Calculated properties

Task: estimate the HSE12s result for C substituting for O in LaSnO in P4/nmm (1 in 8).
Answer: density of states within about 0.4 eV of the Fermi energy 0.319 states/eV per atom

Task: estimate the LDA result for Y₄Zn₃Ga in R3̄m.
Answer: density of states within about 0.4 eV of the Fermi energy 0.830 states/eV per atom